First-principles data

| Formula | Case | Method | Remark | Energy of the overall reaction per atom removed [eV] |
|---|---|---|---|---|
| Co(0001) slab with an adatom | reaction Co* + Htfac(g) → Co(tfac)(g) + 0.5 H2(g) (tfac = trifluoroacetylacetonate) at the added Co atom (originally bonded to 3 Co), 1.31 nm² surface cell | r2SCAN+rVV10 | not checked against measurements | 1.92 |